DFT results

formula, system, functional, remark, log10 of the rate coefficient for desorption of the gaseous product in s⁻¹ at 250 °C
"SiOCH model surface of methylated a-SiO2 (2.8 Si-CH3/nm², 1.4 OH/nm²)", "reaction O-H* + SiMe3(NEt2) → O-SiMe3* + HNEt2 (SiMe3(NEt2) = (diethylamino)trimethylsilane), surface cell area 1.45 nm², p = 10 Pa", transition-state theory on optB88-vdW//r2SCAN+rVV10, not checked against measurements; one patch of a glass that a learned potential made; the slab may have a lower form, 12.5